DFT results

At the collision-limit rate theory on ωB97M-V//ωB97X-D3(BJ) level, the bimolecular gas-phase exchange WBr5 + AlCl3 → WBr4Cl + AlBrCl2 (remark: not checked against measurements; no saddle was found, and the real rate may be far lower; strong spin-orbit coupling is left out) shows a log10 of an upper bound on the reaction probability per collision (100 °C, high-pressure limit) of -0.1, a log10 of an upper bound on the reaction probability per collision (200 °C, high-pressure limit) of -0.1, a log10 of an upper bound on the reaction probability per collision (300 °C, high-pressure limit) of -0.1 and a log10 of an upper bound on the reaction probability per collision (400 °C, high-pressure limit) of -0.1.

At the collision-limit rate theory on ωB97M-V//ωB97X-D3(BJ) level, the gas-phase ligand exchange CuI + SiH(CH3)3 → CuH + SiI(CH3)3 (remark: not checked against measurements; no saddle was found, and the real rate may be far lower) shows a log10 of an upper bound on the reaction probability per collision (100 °C, high-pressure limit) of -9.3, a log10 of an upper bound on the reaction probability per collision (200 °C, high-pressure limit) of -7.5, a log10 of an upper bound on the reaction probability per collision (300 °C, high-pressure limit) of -6.2 and a log10 of an upper bound on the reaction probability per collision (400 °C, high-pressure limit) of -5.3.

At the collision-limit rate theory on ωB97M-V//ωB97X-D3(BJ) level, the exchange reaction PtCl2(CO)2(g) + Al(N(CH3)2)3(g) → Pt(N(CH3)2)Cl(CO)2(g) + Al(N(CH3)2)2Cl(g) (remark: not checked against measurements; no saddle was found, and the real rate may be far lower; one step's saddle wasn't found in DFT; the pair may be trapped as a complex) shows a log10 of an upper bound on the reaction probability per collision (100 °C, high-pressure limit) of -0.1, a log10 of an upper bound on the reaction probability per collision (200 °C, high-pressure limit) of -0.1, a log10 of an upper bound on the reaction probability per collision (300 °C, high-pressure limit) of -0.1 and a log10 of an upper bound on the reaction probability per collision (400 °C, high-pressure limit) of -0.1.

At the collision-limit rate theory on ωB97M-V//ωB97X-D3(BJ) level, the gas-phase oxidative addition RhH(CO)3 + GeH4 → RhH2(GeH3)(CO)3 (remark: this method missed its lab check on rates; no saddle was found, and the real rate may be far lower; may be far slower at low pressure) shows a log10 of an upper bound on the reaction probability per collision (400 °C, high-pressure limit) of -0.1.